Computed values

Task: estimate the TM result for K3Sc3Te5Se (Cm, monoclinic) (remark: doubtful).
Answer: electron effective mass m* 0.62 m0

Q: What does r2SCAN give for Zr2N2O (I4/mmm) (remark: doubtful)?
A: The electron effective mass m* is 0.37 m0.

Q: What does r2SCAN give for TlHgInCl6 (P312)?
A: The electron effective mass m* is 0.77 m0.

Task: estimate the r2SCAN result for Zn2TiSe2S2 (Fmm2, orthorhombic).
Answer: electron effective mass m* 0.63 m0

Q: What does r2SCAN give for Sc2HfZrN2O4 (C2)?
A: The electron effective mass m* is 0.62 m0.

Q: What does r2SCAN give for Cd3Zn2Se2Te3 (R3m)?
A: The electron effective mass m* is 0.10 m0.

Task: estimate the LAK result for CsK2Nb3O9 (P3m1, trigonal).
Answer: electron effective mass m* 1.30 m0

Q: What does r2SCAN give for Sc2GaAlN4 (P2/m) (remark: doubtful)?
A: The electron effective mass m* is 0.44 m0.

Task: estimate the r2SCAN result for LaY3Se6 (Fdd2, orthorhombic).
Answer: electron effective mass m* 0.48 m0

Q: What does HLE17 give for MgCdZn3O5 (Imm2)?
A: The electron effective mass m* is 0.32 m0.

Task: estimate the vdW-DF-C09 result for lithium indium diselenide (P-4m2, tetragonal).
Answer: electron effective mass m* 0.15 m0

Task: estimate the PBEsol result for Mg2Nb2O7 (C2/m, monoclinic).
Answer: electron effective mass m* 1.88 m0

Task: estimate the EV93 result for MgGa2HfO6 (R3, rhombohedral).
Answer: electron effective mass m* 0.40 m0

Task: estimate the PBEsol result for LuAgSe2 (P2/m).
Answer: electron effective mass m* 0.16 m0

Task: estimate the PBEsol result for Na2BaO2 (P-3m1, trigonal).
Answer: electron effective mass m* 0.35 m0

Q: What does PBEsol give for Ra2SrBr6 (P-62m, hexagonal)?
A: The electron effective mass m* is 0.41 m0.

Q: What does PBEsol give for AgCdAsO4 (I-4, tetragonal)?
A: The electron effective mass m* is 0.35 m0.

Q: What does PBEsol give for Ca2AlAsO6 (Fm-3m, cubic)?
A: The electron effective mass m* is 0.34 m0.

Task: estimate the r2SCAN result for LaYGeMoO8 (I-4, tetragonal) (remark: doubtful).
Answer: electron effective mass m* 2.82 m0

Q: What does r2SCAN give for ordered NaBa0.5Sr0.5Bi (P-4m2, tetragonal)?
A: The electron effective mass m* is 0.16 m0.

Q: What does vdW-DF2 give for Ba2LuAsO6 (Fm-3m)?
A: The electron effective mass m* is 0.35 m0.

Task: estimate the PBEsol result for Cs3AgAuI (I4/mmm, tetragonal).
Answer: electron effective mass m* 0.32 m0

Task: estimate the rev-vdW-DF2 result for Pb3Bi2Se6 (R-3m, rhombohedral).
Answer: electron effective mass m* 0.14 m0

Task: estimate the PBEsol result for ZnSc4P4S (R3m, rhombohedral).
Answer: electron effective mass m* 3.60 m0